Simulation summary

rhombohedral CrAlF6 (R-3) was studied in HSE, where its net magnetization equals 0.38 Bohr magnetons per atom. Within r²SCAN, monoclinic Mn2Ir2Ni5 (C2/m) is found to have a net magnetization of 1.18 Bohr magnetons per atom.